- Ba3SrMo4O16 (P1, No. 1): r2SCAN+U r2SCAN+U BTE 4ph share of heat-carrying phonon scattering at T = 300 K 10.0 %
- SrLaMnNbO6 (P21): r²SCAN net spin moment 0.00 μ_B/atom
- Mg2ZnS3 (Cc, No. 9): Boltzmann equation in r2SCAN+rVV10 ratio of maximum to minimum directional lattice thermal conductivity at 300 K from the Boltzmann transport equation with the r2SCAN functional 1.20, lattice thermal conductivity along the least conductive direction at 300 K (BTE, r2SCAN) 11.56 W/m·K, mean ratio of phonon line width to phonon frequency at 300 K (DFT-BTE, r2SCAN) 0.91 %, direction-averaged lattice thermal conductivity κ_L at 300 K from dispersion-corrected r2SCAN 12.75 W/m·K
- Hg2SeS (P-4m2, No. 115): r²SCAN computed electronic band gap 0.00 eV
- Hf2ZrGe2 (P4/mbm, No. 127): r²SCAN bulk modulus B 137 GPa
- Cs2Cu2TiTe4 (C222): r2SCAN+rVV10 density 5.50 g/cm³, signed distance to the hull of all other phases (positive above) -59 meV per atom, cohesive energy E_c 3.62 eV atom⁻¹
- Ac2TeSe (R-3m, No. 166): Meep, on r2SCAN+rVV10 WGP ER (λ = 193 nm) 26.7 dB, transmission of the wire grid at 193 nm 29 %
- Sc6SbO12 (R-3, No. 148): Meep, on r2SCAN WGP ER (λ = 365 nm) 0.1 dB, transmission of the wire grid at 365 nm 96 %
- ZnMnFe4O8 (F-43m, No. 216): HSE06 computed electronic band gap 1.74 eV
- Bi3AsSe3 (P21/m, No. 11): r²SCAN ΔE_f -0.27 eV atom⁻¹
- RbNa2CrO4 (I-42m, No. 121): r2SCAN+U ΔE_f -1.98 eV atom⁻¹
- Nb4AlC3 (P63/mmc): linear response in r2SCAN λ_e-ph 0.38